rhombohedral CdAlSbTe [R3m, #160] (temperature: 900, bands: hse06, doping: 20) was studied in Boltzmann transport at a constant relaxation time (r2SCAN's bands fitted to HSE06's, with spin-orbit coupling), where its Seebeck coefficient with 10²⁰ holes per cm³ at 900 K from the bands alone equals 217 μV/K, its conductivity mass with 10²⁰ holes per cm³ at 900 K equals 0.57 mₑ, its complexity factor with 10²⁰ holes per cm³ at 900 K equals 1.6, its peak power factor with holes at 900 K for 10 fs equals 29.3 μW/(cm K²), its peak power factor with holes at 900 K for 10 fs along the best axis equals 31.3 μW/(cm K²) and its ratio of the best axis's peak power factor with holes at 900 K to the worst axis's at that doping equals 1.2. Within Boltzmann transport at a constant relaxation time (r2SCAN's bands fitted to HSE06's, with spin-orbit coupling), orthorhombic GeTe [Pnma, #62] (temperature: 900, bands: hse06, doping: 20) is found to have a Seebeck coefficient with 10²⁰ holes per cm³ at 900 K from the bands alone of 230 μV/K, a conductivity mass with 10²⁰ holes per cm³ at 900 K of 0.44 mₑ, a complexity factor with 10²⁰ holes per cm³ at 900 K of 2.9, a peak power factor with holes at 900 K for 10 fs of 42.4 μW/(cm K²), a peak power factor with holes at 900 K for 10 fs along the best axis of 72.0 μW/(cm K²) and a ratio of the best axis's peak power factor with holes at 900 K to the worst axis's at that doping of 3.2.